- monoclinic scandium zirconium telluride ScZrTe3 in #12: r²SCAN+rVV10 average volume per atom 28.7 Å^3/atom
- Fr4USe5 in I4: r²SCAN+rVV10 average QTAIM charge of Fr 0.79 e, average QTAIM charge of U 1.98 e, average QTAIM charge of Se -1.03 e
- cubic Sr-Mg compound SrMg in #221: r2SCAN meta-GGA λ_dip (reflectance) 700 nm, reflectance at the dip minimum 51 %
- Rh2Zn2B in P4/mbm: r2SCAN meta-GGA interband contribution to ε_2 at 0.5 eV 12, interband contribution to ε_2 at 0.75 eV 9.0, interband contribution to ε_2 at 1 eV 10, interband contribution to ε_2 at 1.25 eV 16, interband contribution to ε_2 at 1.5 eV 13, interband contribution to ε_2 at 2 eV 13
- orthorhombic lanthanum gold scandium telluride La2AuScTe5 in #36: r²SCAN+rVV10 ρ 7.18 g/cm^3
- monoclinic cesium rubidium uranium oxide Cs2Rb3UO6 in #12: r2SCAN meta-GGA m_e* at 6° from a 3.6 mₑ, m_e*[010] 4.1 mₑ, effective mass of electrons at an angle of 6° to the normal of the ab plane 7.6 mₑ
- cubic Mn3B7O13Cl boracite: r²SCAN+U average QTAIM charge of Mn 1.57 e, average QTAIM charge of B 2.43 e, average QTAIM charge of O -1.61 e, average QTAIM charge of Cl -0.81 e
- CuCd3Br8 in C2/m: r²SCAN+rVV10 theoretical minimum direct energy gap 0.91 eV